Nb in Fddd | vdW-DF-cx | calculated E_g 0.00 eV [measured: Nb (Im-3m): band gap 0 eV (a metal, no gap)]
Pb3SnS4 in R-3m, +1.2% biaxial strain in the (0001) plane | TPSS (remark: doubtful: the gap is so narrow that the bands may be crossed or inverted) | calculated E_g 0.05 eV